{"compound": "Pd2Zn3", "space_group": "R-3m", "system": "Ga substituting for Zn (next to 6 Pd and 8 Zn), 1 in 21", "method": "DFT (PBEsol)", "density of states within about 0.4 eV of the Fermi level [states/eV per atom]": 0.220}
{"compound": "titanium tungsten platinum silicide TiWPt2Si4", "space_group": "P4/mmm", "system": "vanadium dopant on a Ti site, 1 out of 4", "method": "HISS", "density of states within about 0.4 eV of the Fermi level [states/eV per atom]": 0.272, "spin polarisation near the Fermi level [%]": -15.42, "net spin moment of the cell [μB]": 4.663, "largest spin moment on one atom [μB]": 2.314}
{"compound": "Ru2Co3Cu5 intermetallic", "space_group": "P-6m2", "method": "TM", "density of states within about 0.4 eV of the Fermi level [states/eV per atom]": 0.748, "spin polarisation near the Fermi level [%]": -11.45, "largest spin moment on one atom [μB]": 1.469}
{"compound": "C15 NbCr2", "space_group": "Fd-3m", "system": "In_Nb defect, 1 out of 8", "method": "LAK", "density of states within about 0.4 eV of the Fermi level [states/eV per atom]": 0.769}
{"compound": "AgCu3Al2 intermetallic", "space_group": "P3m1", "method": "DFT (PBEsol)", "density of states within about 0.4 eV of the Fermi level [states/eV per atom]": 0.299}
{"compound": "MnZnGa2 intermetallic", "space_group": "P4/mmm", "system": "Mg_Mn defect, 1 out of 8", "method": "DFT (r2SCAN)", "density of states within about 0.4 eV of the Fermi level [states/eV per atom]": 0.241, "spin polarisation near the Fermi level [%]": 3.49, "net spin moment of the cell [μB]": 4.123, "largest spin moment on one atom [μB]": 3.450}
{"compound": "Y6ZnTe3S2", "space_group": "C2/m", "system": "P substituting for S, 1 in 6", "method": "DFT (PBEsol)", "density of states within about 0.4 eV of the Fermi level [states/eV per atom]": 0.447}
{"compound": "ordered W0.25Mo1.75N", "space_group": "Pmm2", "system": "neutral W_Mo defect (site 7 of 7), supercell of 24 atoms", "method": "OFR2", "density of states within about 0.4 eV of the Fermi level [states/eV per atom]": 0.611}
{"compound": "Sc2C", "space_group": "P-3m1", "system": "Li substituting for Sc, 1 in 18", "method": "vdW-DF2", "density of states within about 0.4 eV of the Fermi level [states/eV per atom]": 0.801}
{"compound": "Cu4Sn3Bi", "space_group": "Pmm2", "system": "Pb substituting for Bi, 1 in 4", "method": "DFT-LDA", "density of states within about 0.4 eV of the Fermi level [states/eV per atom]": 0.350}
{"compound": "Ge4Si5C3", "space_group": "P3m1", "method": "DFT-LDA", "density of states within about 0.4 eV of the Fermi level [states/eV per atom]": 0.169}
{"compound": "hafnium nitride Hf6N5", "space_group": "C2/m", "method": "r2SCAN+rVV10", "density of states within about 0.4 eV of the Fermi level [states/eV per atom]": 0.332}
{"compound": "hafnium zirconium vanadium selenide Hf2ZrV2Se10", "space_group": "C2/m", "method": "DFT (r2SCAN)", "density of states within about 0.4 eV of the Fermi level [states/eV per atom]": 0.388, "spin polarisation near the Fermi level [%]": 64.18, "largest spin moment on one atom [μB]": 1.475}
{"compound": "MgWPt2", "space_group": "P4/mmm", "system": "Cd substituting for Mg, 1 in 8", "method": "optB86b-vdW", "density of states within about 0.4 eV of the Fermi level [states/eV per atom]": 0.510}
{"compound": "RuRhGa2 intermetallic", "space_group": "P4/mmm", "system": "Au_Rh defect, 1 out of 8", "method": "BEEF-vdW", "density of states within about 0.4 eV of the Fermi level [states/eV per atom]": 0.340}
{"compound": "SrPd2Bi2", "space_group": "P-1", "system": "Sb substituting for Bi (5-fold site), 1 in 12", "method": "DFT (PBEsol)", "density of states within about 0.4 eV of the Fermi level [states/eV per atom]": 0.464}
{"compound": "Sc8Ru2Al intermetallic", "space_group": "Cm", "system": "W_Sc defect (5-fold site), 1 out of 24", "method": "rev-vdW-DF2", "density of states within about 0.4 eV of the Fermi level [states/eV per atom]": 0.866}
{"compound": "Mo12IrNiAl2", "space_group": "Pmm2", "method": "DFT (PBEsol)", "remark": "doubtful: the average over energy may be far from the value at the Fermi level itself, and can even change the other way", "density of states within about 0.4 eV of the Fermi level [states/eV per atom]": 0.799}
{"compound": "CsCl-type RhIn", "space_group": "Pm-3m", "system": "Cd_In defect, 1 out of 16", "method": "HSEsol", "density of states within about 0.4 eV of the Fermi level [states/eV per atom]": 0.341}
{"compound": "La8AsTe4S3", "space_group": "R-3m", "system": "O_S defect, 1 out of 6", "method": "hybrid DFT (HSE06)", "density of states within about 0.4 eV of the Fermi level [states/eV per atom]": 0.323}
{"compound": "TaWS2Se2", "system": "Sb_Se defect (next to 1 Ta and 2 W) in a sheet, 1 out of 12", "method": "r2SCAN+SOC", "density of states within about 0.4 eV of the Fermi level [states/eV per atom]": 0.380}
{"compound": "SrMg2ScAu4", "space_group": "R-3m", "system": "neutral Sc-on-Au antisite (4-fold site), 32-atom cell", "method": "DFT-LDA", "density of states within about 0.4 eV of the Fermi level [states/eV per atom]": 0.582}
{"compound": "orthorhombic SrCuO2", "system": "Ag_Sr defect, 1 out of 8", "method": "DFT (r2SCAN)", "density of states within about 0.4 eV of the Fermi level [states/eV per atom]": 0.165}
{"compound": "Zr2S3", "space_group": "R-3", "system": "Sc substituting for Zr (site 2 of 3), 1 in 16", "method": "DFT (PBEsol)", "density of states within about 0.4 eV of the Fermi level [states/eV per atom]": 0.408}